Computed values

Task: estimate the WC result for AgLi2LaBi2 (space group P-3m1) (on the lattice of NaLi2LaBi2) (remark: doubtful: the gap is so narrow that the bands may be crossed or inverted).
Answer: calculated band gap 0.05 eV

Q: What does DFT-LDA give for Ca2CuAgCoO2S2 (space group I-4m2)?
A: The calculated band gap is 0.00 eV.

Q: What does r²SCAN give for Ba₃Bi₂As₄ (space group C2/c) (constrained to the Ba₃Bi₂P₄ lattice)?
A: The calculated band gap is 0.00 eV.

Task: estimate the GGA-PBEsol result for MgSc₅Mn₃Ni₃ (space group Imm2).
Answer: calculated band gap 0.00 eV

Q: What does r2SCANh give for PbZn₃S₃Te (space group R3m)?
A: The calculated band gap is 0.97 eV.

Task: estimate the HSE result for Mg₄AgAl₃ (space group P4/mmm).
Answer: calculated band gap 0.00 eV

Task: estimate the HISS result for Mn₃Al₂B₂ (space group Cmmm) (AFM, alternating (001) planes).
Answer: calculated band gap 0.00 eV

Task: estimate the HSE result for Sc₄C₃ (space group I-43d) (-2.4% biaxial strain parallel to (110)).
Answer: calculated band gap 0.89 eV

Task: estimate the HSE06+D3(BJ) result for SbI₂ (space group C2/m).
Answer: calculated band gap 0.99 eV

Q: What does HSE give for Yb4Sb2O (space group I4/mmm) (remark: 4f levels left out)?
A: The calculated band gap is 1.19 eV.

Q: What does HSE give for CuHg2ScSe4 (space group Cm)?
A: The calculated band gap is 1.06 eV.

Q: What does HSEsol give for hexagonal close-packed Ar?
A: The calculated band gap is 10.19 eV.
When Ar (solid) is measured, the band gap is 14.15 eV (20 K, from exciton series limit, vacuum ultraviolet reflectance).

Task: estimate the r2SCAN+rVV10 result for V₂Pd (space group Cmcm).
Answer: calculated band gap 0.00 eV

Q: What does r2SCAN+rVV10 give for Ni₄AgSe₈ (space group F-43m) (+2.4% [111] uniaxial strain)?
A: The calculated band gap is 0.00 eV.

Q: What does HSE06@PBE give for cubic Na₃SbSe₄ (under 4.5 GPa)?
A: The calculated band gap is 1.57 eV.

Q: What does HSE06+D3(BJ) give for C₁₆H₈S₃ (space group P2₁2₁2₁)?
A: The calculated band gap is 3.58 eV.

Q: What does MS0 give for LaPt2Al2 (space group P4/nmm)?
A: The calculated band gap is 0.00 eV.

Task: estimate the r2SCANh result for GdCuO₂ (space group P6₃/mmc).
Answer: calculated band gap 3.64 eV

Task: estimate the HSE result for Rh₄LiGaGe₂ (space group P4/mmm).
Answer: calculated band gap 0.00 eV

Task: estimate the HSE result for Rb₃OsS₄ (space group I4/mmm) (remark: doubtful).
Answer: calculated band gap 0.22 eV

Q: What does GGA-PBEsol give for Nb₅Mo₃ (space group P4/mmm) (under 20 GPa)?
A: The calculated band gap is 0.00 eV.

Task: estimate the HSE result for MoRu₄Al₃ (space group P4/mmm).
Answer: calculated band gap 0.00 eV

Task: estimate the HSE06+D3(BJ) result for WSeTe (space group C2/m) (C2/m atomic arrangement with 55% mixed pairs).
Answer: calculated band gap 1.27 eV

Q: What does PBEsol+DMFT give for Al₂Nb₂C₃ (space group C2/m)?
A: The calculated band gap is 0.00 eV.

Q: What does GGA-PBEsol give for TlHgBr₃ (space group Pm-3m)?
A: The calculated band gap is 0.00 eV.

Q: What does HSE give for TiNi₂Ga (space group P4/mmm) (-0.8% biaxial strain parallel to (001))?
A: The calculated band gap is 0.00 eV.

Q: What does rVV10 give for Ga2Al3B3N8 (space group P-6m2)?
A: The calculated band gap is 1.10 eV.

Q: What does HSE give for Co₂Pd₂GeSi (space group P4mm)?
A: The calculated band gap is 0.00 eV.

Q: What does N12-SX give for Ca₂Ir₄CdSi₃ (space group P-4m2)?
A: The calculated band gap is 0.00 eV.

Q: What does GW (G0W0@HSE06) give for Sn₂HfF₈ (space group C2/m) (+0.75% biaxial strain parallel to (001))?
A: The calculated band gap is 6.92 eV.

Task: estimate the GLLB-SC result for ordered Si₀.₅Ge₀.₅ (space group P-6m2) ((10-10) biaxial strain, ε∥ = +1.5%, ε⊥ = 0).
Answer: calculated band gap 0.63 eV
In experiments on Si0.5Ge0.5 (alloy, amorphous), the optical gap is 1.43 eV (film, hydrogenated a-Si,Ge:H, about 50 at.% Ge, magnetron sputtered, Tauc plot).

Task: estimate the r²SCAN result for Cd₇S₅SeTe (space group R3m).
Answer: calculated band gap 0.00 eV